{"formula": "tetragonal La2MoO6", "sg": "I-42m", "xc": "DFT (r2SCAN)", "density ρ [g/cm3]": 5.23, "energy above the lowest-energy combination of other phases [meV per atom]": 84, "cohesive energy [eV atom⁻¹]": 6.49}
{"formula": "TiV2O4", "sg": "Pnma", "xc": "r2SCAN+U", "bulk modulus K [GPa]": 119}
{"formula": "hexagonal MnFeAl", "sg": "P6_3/mmc", "xc": "DFT (r2SCAN)", "shear modulus G [GPa]": 89, "E-modulus [GPa]": 219}
{"formula": "monoclinic K7P3", "sg": "P2_1/m", "xc": "r2SCAN+rVV10", "cell volume per atom [Å³/atom]": 34.4}
{"formula": "cubic Ti3FeN", "sg": "Pm-3m", "xc": "DFT (r2SCAN)", "bulk modulus K [GPa]": 178}
{"formula": "hexagonal Co6CuP4", "sg": "P-6m2", "xc": "PBEsol+DMFT at 600 K with a fixed double counting, paramagnetic", "PM-state E_gap (DMFT) [eV]": 0.0, "DMFT mass enhancement 1/Z": 1.40, "DMFT Sommerfeld coefficient per mole of formula units [mJ/(mol K²)]": 17.4, "maximum root-mean-square z component of the instantaneous local moment in DMFT [Bohr magnetons]": 1.36, "largest long-lived local moment along one axis in paramagnetic DMFT [Bohr magnetons]": 0.20}
{"formula": "tetragonal Ba2Mn2BeAs2Te2", "sg": "P-4m2", "xc": "hybrid DFT (HSE06)", "theoretical electronic band gap [eV]": 1.23}
{"formula": "Y2Rh3Si5", "sg": "C2/c", "xc": "DFT (r2SCAN)", "E_f [eV atom⁻¹]": -1.03}
{"formula": "monoclinic Ag2TeO2", "sg": "P2_1", "xc": "r2SCAN+rVV10", "net magnetization [μ_B/atom]": 0.00}
{"formula": "monoclinic Cs2BaTe2O8(001)", "sg": "Cm", "xc": "DFT (r2SCAN)", "surface energy per unit area [J/m²]": 0.18}
{"formula": "CuTi2MoO6", "sg": "P21/c", "xc": "r2SCAN+U", "cell volume per atom [Å³/atom]": 11.3}
{"formula": "BaMo2O7", "sg": "Cc", "xc": "DFT (r2SCAN)", "net magnetization [μ_B/atom]": 0.00}
{"formula": "cubic La2Re3O9", "sg": "I23", "xc": "hybrid DFT (HSE06)", "E_f [eV atom⁻¹]": -2.26}
{"formula": "orthorhombic MnGe2", "sg": "Pmmm", "xc": "DFT (r2SCAN)", "site magnetic moment (max.) [Bohr magnetons]": 3.17, "μ_0M [T]": 0.00, "absolute spin polarisation at the Fermi level [%]": 0.00, "ferromagnetic stabilization energy relative to the lowest competing magnetic order [meV per magnetic atom]": -114.9}
{"formula": "rhombohedral Cs3RbCaCr3I12", "sg": "R-3", "xc": "r2SCAN+rVV10", "cell volume per atom [Å³/atom]": 39.3}
{"formula": "CoTi2Te5", "sg": "Cmcm", "xc": "r2SCAN+rVV10", "cell volume per atom [Å³/atom]": 27.2}
{"formula": "ZrO2", "sg": "Pbca", "xc": "DFT (r2SCAN)", "E_f [eV atom⁻¹]": -3.68, "measured": "ZrO2 (baddeleyite, P21/c): formation enthalpy -258.2 kcal/mol"}
{"formula": "rhombohedral C69N4(10-11)", "sg": "R3", "case": "another cut", "xc": "r2SCAN+rVV10", "remark": "may be polar", "surface energy per unit area [J/m²]": 2.90}
{"formula": "SrTe", "sg": "Cmcm", "case": "(010) surface", "xc": "r2SCAN+rVV10", "IP [eV]": 4.14}
{"formula": "tetragonal Bi2HgO6", "sg": "P4_2/mnm", "xc": "DFT (r2SCAN)", "bulk modulus K [GPa]": 140}
{"formula": "orthorhombic Sr2RhO5", "sg": "Pnma", "xc": "DFT (r2SCAN)", "cell volume per atom [Å³/atom]": 13.3}
{"formula": "Li6TiSi", "sg": "Pmmn", "xc": "DFT (r2SCAN)", "remark": "the magnetic order is undecided", "net magnetization [μ_B/atom]": 0.02}
{"formula": "Sr2Y2Se5", "sg": "Pbam", "xc": "DFT (r2SCAN)", "net magnetization [μ_B/atom]": 0.00}
{"formula": "tetragonal Cu2S", "sg": "P4_32_12", "xc": "r2SCAN+rVV10", "density ρ [g/cm3]": 6.14, "cohesive energy [eV atom⁻¹]": 3.98, "measured": "density 5.93 g/cm³ (tetragonal, quenched high-pressure form, specific gravity); Cu2S (phase not stated): cohesive energy 3.55 eV per atom (heats of formation)"}